DFT (r2SCAN) predicts that orthorhombic SrCa2Rh in Cmcm has a shortest Ca–Rh distance of 2.95 angstrom and a shortest Sr–Rh distance of 3.07 angstrom. DFT (r2SCAN) predicts that Mo6RuGa in Pm-3 has a reflectance (λ = 450 nm) of 65 %, a reflectance (λ = 550 nm) of 67 %, a reflectance (λ = 633 nm) of 66 % and a reflectance (λ = 650 nm) of 66 %. hybrid DFT (HSE06) gives orthorhombic CsIrWO6 in Imma a theoretical direct band gap of 1.32 eV. DFT (r2SCAN) predicts that CuAgAuAl in F-43m has an avg. Im ε_inter for λ from 800 to 2500 nm of 8.1. DFT (r2SCAN) predicts that hexagonal Y3PtZn3Ge2 in P-62m has an unscreened free-carrier plasma energy ħω_p of 2.73 eV, a lowest principal unscreened plasma frequency of 2.53 eV, a position of the lowest plasmon resonance of 14.55 eV, a solar absorptance at zero transmittance of 51 %, a visible light transmission (VLT) through a 10 nm film of 25 % and a width of the photon-energy range with hyperbolic dispersion of 0.00 eV. DFT (r2SCAN) predicts that hexagonal VMoGaC in P63mc has a reflectance trough wavelength of 650 nm and a R at the reflectance dip of 42 %. DFT (r2SCAN) predicts that orthorhombic NaBaPaO4 in Imma has an E_above_hull of 70 meV atom⁻¹, an E_coh of 6.16 eV atom⁻¹, a density ρ of 5.88 g cm⁻³ and a ΔEf with SOC of -3.199 eV atom⁻¹. DFT (r2SCAN) predicts that tetragonal ordered Co3Ge0.5Si0.5 in P4/mmm has a formation enthalpy of -0.13 eV atom⁻¹.